{"compound": "Ni4Pd3IrSi8", "space_group": "Cm", "method": "PBEsol+DMFT", "maximum PM-phase persistent d-shell moment [μ_B]": 0.041, "max. instantaneous d moment [μ_B]": 0.978}
{"compound": "PbFe2Sr3O9", "space_group": "P-3m1", "method": "PBEsol+DMFT", "maximum PM-phase persistent d-shell moment [μ_B]": 3.762, "max. instantaneous d moment [μ_B]": 3.922}
{"compound": "CuIr3", "space_group": "P4/mmm", "system": "substitutional rhodium impurity at the iridium site (next to 12 Ir), dopant: Rh, 8.33%", "method": "PBEsol+DMFT", "maximum PM-phase persistent d-shell moment [μ_B]": 0.065, "max. instantaneous d moment [μ_B]": 1.291}
{"compound": "L12 MnNi3", "space_group": "Pm-3m", "system": "Mo substituting for Ni, 4.17% Mo", "method": "PBEsol+DMFT", "maximum PM-phase persistent d-shell moment [μ_B]": 3.430, "max. instantaneous d moment [μ_B]": 3.611}
{"compound": "(001)-oriented Al2CoRu2 surface", "space_group": "I4/mmm", "system": "slab thickness = 7.0 Å", "method": "PBEsol+DMFT", "maximum PM-phase persistent d-shell moment [μ_B]": 1.523, "max. instantaneous d moment [μ_B]": 1.882, "quasiparticle mass renormalisation": 2.866}
{"compound": "Ta3Nb5", "space_group": "P4/mmm", "method": "PBEsol+DMFT", "maximum PM-phase persistent d-shell moment [μ_B]": 0.149, "max. instantaneous d moment [μ_B]": 1.739, "quasiparticle mass renormalisation": 1.077}
{"compound": "VSCl", "space_group": "C2/m", "system": "two-dimensional crystal, 1L", "method": "PBEsol+DMFT", "maximum PM-phase persistent d-shell moment [μ_B]": 1.755, "max. instantaneous d moment [μ_B]": 2.304}
{"compound": "HfZrMn3Ge4", "space_group": "Fmm2", "method": "PBEsol+DMFT", "maximum PM-phase persistent d-shell moment [μ_B]": 2.114, "max. instantaneous d moment [μ_B]": 2.704}
{"compound": "AlMn3Cr2", "space_group": "P4/mmm", "method": "PBEsol+DMFT", "maximum PM-phase persistent d-shell moment [μ_B]": 0.431, "max. instantaneous d moment [μ_B]": 1.986, "quasiparticle mass renormalisation": 1.386}
{"compound": "Rh3MnLa2Sb4", "space_group": "P-4m2", "system": "neutral antimony-on-rhodium antisite (4-fold site), supercell of 30 atoms", "method": "PBEsol+DMFT", "maximum PM-phase persistent d-shell moment [μ_B]": 3.428, "max. instantaneous d moment [μ_B]": 3.582}
{"compound": "cubic Laves phase Co2Ta", "system": "substitutional platinum impurity at the tantalum site, 1 out of 8", "method": "PBEsol+DMFT", "maximum PM-phase persistent d-shell moment [μ_B]": 0.330, "max. instantaneous d moment [μ_B]": 1.509}
{"compound": "NiCsC2N2Cl", "space_group": "I4/mmm", "method": "PBEsol+DMFT", "maximum PM-phase persistent d-shell moment [μ_B]": 1.790, "max. instantaneous d moment [μ_B]": 1.863}
{"compound": "Pt5CrAs", "space_group": "P4/mmm", "method": "PBEsol+DMFT", "maximum PM-phase persistent d-shell moment [μ_B]": 3.607, "max. instantaneous d moment [μ_B]": 3.826}
{"compound": "RhFeAs2", "space_group": "Pmn21", "method": "PBEsol+DMFT", "maximum PM-phase persistent d-shell moment [μ_B]": 0.340, "max. instantaneous d moment [μ_B]": 1.758, "quasiparticle mass renormalisation": 1.406}
{"compound": "ZnNi4O8", "space_group": "R-3m", "method": "PBEsol+DMFT", "remark": "not the ground state", "maximum PM-phase persistent d-shell moment [μ_B]": 1.798, "max. instantaneous d moment [μ_B]": 1.859}
{"compound": "VTaO5", "space_group": "Pmc21", "system": "neutral oxygen-site vacancy (site 2 of 5), supercell of 28 atoms", "method": "PBEsol+DMFT", "maximum PM-phase persistent d-shell moment [μ_B]": 0.468, "max. instantaneous d moment [μ_B]": 1.542}
{"compound": "FeMn3BC3", "space_group": "Pm", "method": "PBEsol+DMFT", "maximum PM-phase persistent d-shell moment [μ_B]": 1.964, "max. instantaneous d moment [μ_B]": 2.596}
{"compound": "FeNi2GeO6", "space_group": "R3", "system": "neutral Ge interstitial, 40-atom cell", "method": "PBEsol+DMFT", "maximum PM-phase persistent d-shell moment [μ_B]": 4.751, "max. instantaneous d moment [μ_B]": 4.774}
{"compound": "RhMg2", "space_group": "C2/m", "method": "PBEsol+DMFT", "maximum PM-phase persistent d-shell moment [μ_B]": 0.008, "max. instantaneous d moment [μ_B]": 0.928, "quasiparticle mass renormalisation": 1.040}
{"compound": "AlCo4Mn2Si", "space_group": "C2/m", "method": "PBEsol+DMFT", "maximum PM-phase persistent d-shell moment [μ_B]": 3.251, "max. instantaneous d moment [μ_B]": 3.464}
{"compound": "CrTi2Zr2N5", "space_group": "I4mm", "method": "PBEsol+DMFT", "remark": "not the ground state", "maximum PM-phase persistent d-shell moment [μ_B]": 2.803, "max. instantaneous d moment [μ_B]": 3.121}
{"compound": "InCu6O8Cl", "space_group": "Fm-3m", "system": "neutral helium interstitial, supercell of 32 atoms", "method": "PBEsol+DMFT", "maximum PM-phase persistent d-shell moment [μ_B]": 0.471, "max. instantaneous d moment [μ_B]": 0.905}
{"compound": "(10-11)-oriented Ni2CoFe2 surface", "space_group": "R-3m", "system": "slab thickness = 8.5 Å", "method": "PBEsol+DMFT", "maximum PM-phase persistent d-shell moment [μ_B]": 2.596, "max. instantaneous d moment [μ_B]": 2.795}
{"compound": "alpha-VSr2O4", "space_group": "I4/mmm", "method": "PBEsol+DMFT", "maximum PM-phase persistent d-shell moment [μ_B]": 0.688, "max. instantaneous d moment [μ_B]": 1.578}